Crystal  Case  Functional  Remark  Result
the aqueous cleavage of the Si-O bond of Si(OH)2F-OSi(OH)3 (a cluster model of SiO2) by H3PO4  3 further explicit waters, etchant at 1 mol/L, associative path  PBE0-D3(BJ)/SMD//B3LYP-D4  this method missed its lab check  largest free energy barrier at 25 °C measured from the reactants or any preceding minimum 52.1 kJ/mol; log10 of the Eyring rate constant per bond (s⁻¹) at 25 °C and 1 M etchant 3.7
reaction of the OH⁻ anion with Y(OH)2(H2O)–OY(OH)2(H2O) (model compound for Y2O3) that cleaves the Y–O linkage in water  3 further explicit waters, etchant at 1 mol/L, hydrolysis  r2SCAN-D4/SMD//B3LYP-D4  this method missed its lab check; the metal has fewer neighbors than in many solids, so may react far more easily than its film; the metal may hold too few waters; ωB97M-V's barriers on metals are below measured ones; forms with a further bridge, which can be much lower, were left out  largest free energy barrier at 25 °C measured from the reactants or any preceding minimum 30.7 kJ/mol; log10 of the Eyring rate constant per bond (s⁻¹) at 25 °C and 1 M etchant 7.4
the aqueous cleavage of the Si-N bond of Si(NH2)3-NH2 (a cluster model of silicon nitride) by H2PO4⁻  3 further explicit waters, etchant at 1 mol/L, an alternative to the lowest path found, associative path  PBE0-D3(BJ)/SMD//B3LYP-D4  this method missed its lab check; ωB97M-V's Si-N barriers are far below those from measured etch rates  largest free energy barrier at 25 °C measured from the reactants or any preceding minimum 36.0 kJ/mol
aqueous-phase hydrolysis of the Si-O linkage by water in the Si(OH)2F-OSi(OH)3 cluster representing SiO2  3 further explicit waters, in pure water, associative path  LC-ωPBE-D3(BJ)/SMD//B3LYP-D4  this method missed its lab check  largest free energy barrier at 25 °C measured from the reactants or any preceding minimum 53.0 kJ/mol; decadic logarithm of the Eyring–Polanyi rate per bond in s⁻¹ at 25 °C in neat water 3.5
Si–N bond-breaking reaction between OH⁻ and a cluster mimicking silicon nitride (Si(NH2)F2-N(SiH3)2) under aqueous conditions  3 further explicit waters, etchant at 1 mol/L, an alternative to the lowest path found, associative path  ωB97M-V/C-PCM//B3LYP-D4  this method missed its lab check; ωB97M-V's Si-N barriers are far below those from measured etch rates  largest free energy barrier at 25 °C measured from the reactants or any preceding minimum 71.7 kJ/mol
reaction of the NH2O⁻ anion with Si(OSiH3)(OH)2–OSiH3 (model compound for SiO2) that cleaves the Si–O linkage in water  3 further explicit waters, etchant at 1 mol/L, associative path  PBE0-D3(BJ)/SMD//B3LYP-D4  this method missed its lab check  largest free energy barrier at 25 °C measured from the reactants or any preceding minimum 66.2 kJ/mol; log10 of the Eyring rate constant per bond (s⁻¹) at 25 °C and 1 M etchant 1.2
the aqueous oxidation of the Si-Ge bond of SiH(GeH3)(SiH3)-GeH3 (a cluster model of SiGe) by H2O2  3 further explicit waters, etchant at 1 mol/L, multistep oxidation  LC-ωPBE-D3(BJ)/SMD//B3LYP-D4  this method missed its lab check; ωB97M-V's barriers for Ge and SiGe are far above those from measured etch rates  largest free energy barrier at 25 °C measured from the reactants or any preceding minimum 158.2 kJ/mol; log10 of the Eyring rate constant per bond (s⁻¹) at 25 °C and 1 M etchant -14.9
breaking of the B-F bond on acid hydrolysis of the [B(OH)F2-F]⁻ anion by H3O⁺ in water  3 further explicit waters, etchant at 1 mol/L, dissociative path  PBE0-D3(BJ)/SMD//B3LYP-D4  this method missed its lab check; rough, as its top isn't a saddle  largest free energy barrier at 25 °C measured from the reactants or any preceding minimum 70.2 kJ/mol; log10 of the Eyring rate constant per bond (s⁻¹) at 25 °C and 1 M etchant 0.5
H3PO4-mediated Si–O bond cleavage of SiH3-OH in water  3 further explicit waters, etchant at 1 mol/L, associative path  ωB97M-V/SMD//B3LYP-D4  this method missed its lab check  largest free energy barrier at 25 °C measured from the reactants or any preceding minimum 60.1 kJ/mol; log10 of the Eyring rate constant per bond (s⁻¹) at 25 °C and 1 M etchant 2.3; log10 k_Eyring (second order, per bond, k in L mol⁻¹ s⁻¹, dilute limit, 25 °C) 2.3
Si–C cleavage reaction SiF3–CH3 + OH⁻ + N(CH3)4⁺ in water (cluster model of low-κ OSG)  3 further explicit waters, etchant at 1 mol/L, its parts already together, associative path  r2SCAN-D4/SMD//B3LYP-D4  this method missed its lab check  largest free energy barrier at 25 °C measured from the reactants or any preceding minimum 131.0 kJ/mol; log10 of the per-bond transition state theory rate in s⁻¹ at 25 °C with 1 M preformed etchant complex -10.2
aqueous cleavage of the Si-O bond of SiH2(OH)-OSiH3 (a cluster model of hydrogen silsesquioxane) by acid hydrolysis with H3O⁺  3 further explicit waters, etchant at 1 mol/L, associative path  r2SCAN-D4/SMD//B3LYP-D4  this method missed its lab check; probably too high, as the hydronium must stay beside the bond  largest free energy barrier at 25 °C measured from the reactants or any preceding minimum 77.8 kJ/mol; log10 of the Eyring rate constant per bond (s⁻¹) at 25 °C and 1 M etchant -0.8
the aqueous cleavage of the Si-Si bond of Si(SiH3)(OH)2-SiH3 (a cluster model of silicon) by NH2O⁻  3 further explicit waters, etchant at 1 mol/L, associative path  LC-ωPBE-D3(BJ)/SMD//B3LYP-D4  this method missed its lab check  largest free energy barrier at 25 °C measured from the reactants or any preceding minimum 39.2 kJ/mol; log10 of the Eyring rate constant per bond (s⁻¹) at 25 °C and 1 M etchant 5.9